DFT results

ordered Hf₀.₅Zr₀.₅O₂ (space group P-1), Zr-site B, an ordered alloy / DD-RSH-CAM (remark: this method missed its lab check on levels) / zero-phonon line for electron capture in charge state 0: 4.78 eV / dFC (electron capture, initial charge state 0): 1.56 eV / average phonon energy for electron capture in charge state 0: 59 meV / lower bound on the Huang–Rhys factor S for electron capture in charge state 0: 26.2 / classical barrier for electron capture by multiphonon emission at a center of charge 0: 1.66 eV / PL band maximum ħω_max for radiative capture of a CBM electron in charge state 0: 3.22 eV
beta-silicon carbide, C-site P, charge +1 / r2SCAN + T-matrix (remark: not checked against measurements; the defect's scattering is probably a little low; a weak resonance can come from the cell's size) / phonon-scattering resonance frequency f_res: 7.4 THz
gas-phase dissociative electron attachment e⁻ + GeH2MeCl → GeHMeCl + H⁻ / PBE0-D3(BJ)//ωB97X-D3(BJ) (remark: not checked against measurements) / thermodynamic energy threshold E_thr at 0 K: 2.80 eV
amorphous multicomponent oxide with In, Ga and Zn cations in a mole ratio of 10:1:1, H atom (neighbours In at 1.80 Å (which has 4 O), In at 1.99 Å (5 O); nearest O at 2.45 and 2.56 Å) at an O vacancy holding one H (charge -1; as H on metal; the missing O was bonded to 4 In; nearest metals In at 2.2 Å, In at 2.4 Å, In at 2.5 Å, In at 2.6 Å and In at 2.6 Å) / HSE06 on r2SCAN geometries (remark: such values missed their lab check, which had only other elements; a learned potential made the glass; it may ionize in a larger cell; metals trap two of the electrons, and in HSE06 such forms are almost never as stable as charge +1) / ²H quadrupolar coupling constant (C_Q): 0.065 MHz / electric field gradient asymmetry parameter: 0.29
ferroelectric Pca21-phase Hf₀.₅Zr₀.₅O₂ with uncompensated V_O (1.56% of O sites), (111) film at 0% biaxial strain, one quasi-random Hf16Zr16O63 cell / GGA-PBEsol (remark: not checked against measurements) / tr(ε^S)/3 (static, relative): 24.2 / ε⊥ (static, normal to the film plane, fixed strain): 24.4 / direction-averaged optical permittivity: 5.55 / εaa(0) at fixed strain, a being the long axis: 21.4 / ε22(0), electronic plus ionic, at fixed strain: 26.6 / polar-axis (c) static dielectric constant, strain-clamped: 24.7
electron-induced dipolar dissociation of gaseous SiCl(NH₂)₃ into SiCl(NH₂)₂⁺ and NH₂⁻ / CCSD(T)//ωB97X-D3(BJ) (remark: not checked against measurements) / thermodynamic energy threshold E_thr at 0 K: 10.23 eV
clean (110) surface of AlAs, reaction Mg (adatom) + Al (top layer) → Mg (top layer) + Al (adatom) (an adatom's exchange into the top layer), 1.36 nm² cell / HSE06-D3(BJ)//r2SCAN+rVV10 (remark: not checked against measurements) / reaction energy: 0.54 eV / E_rxn to the product, at the best site located: -0.29 eV
diamond cubic Si (space group Fd-3m), B on Si's site next to interstitial Co, charge 0, spin 1, about C3v symmetry / DD-PBE0 on HSE06 geometries / net spin magnetization summed over all B sites: 0.08 electrons / net spin magnetization summed over all Co sites: 1.58 electrons / net spin magnetization summed over all Si sites: 0.34 electrons
amorphous SiO₂ with 4.1 OH per 100 Å² of surface, reaction O-H* + AlMe2(OiPr) → O-AlMe2* + iPrOH (AlMe2(OiPr) = isopropoxodimethylaluminium) at a full inhibitor layer of acetic acid (bound by AcOH + OH* → C2H3O2* + H2O; 3.4 per nm²), 1.45 nm² cell / r2SCAN+rVV10 (remark: one patch of a glass that a learned potential made; the slab has a lower form) / net Bader charge of the reacting H atom at the TS: 0.66 e / net Bader charge of the reacting Al atom at the TS: 2.48 e
gaseous HfCl3(OtBu), name: (tert-butoxo)trichlorohafnium / ωB97M-V//ωB97X-D3(BJ) / change in cation energy upon geometry optimization from the neutral structure: -0.83 eV
bare W(110) surface, tetrakis(dimethylamido)hafnium adsorbed on a full inhibitor layer of trimethoxy(phenyl)silane (bound by SiPh(OMe)3 → SiC9H13O3* + ½ H2; 1.3 per nm²), less one molecule per cell,, 1.48 nm² cell / r2SCAN+rVV10 / nearest-neighbor distance from the molecule's Hf to surface W: 3.19 Å / nearest-neighbor distance from the molecule's N to surface W: 2.23 Å / height of the precursor's Hf relative to the undisturbed layer's topmost non-H atom: -2.4 Å / net Bader charge of the adsorbed molecule: -0.22 e
Al₃Zr₂ (space group Fdd2) / RPBE//rev-vdW-DF2 / formation enthalpy at 298 K including harmonic vibrational contributions: -0.515 eV per atom